DFT results

DFT (r2SCAN) predicts that HfS₄Se₆Sn₄ (P3m1, #156) (lattice parameters set to Sn₄GeS₄Se₆ values) has a computed band gap of 0.94 eV.

DFT (PBEsol) gives Co₇Pd (Imm2, #44) a computed band gap of 0.00 eV.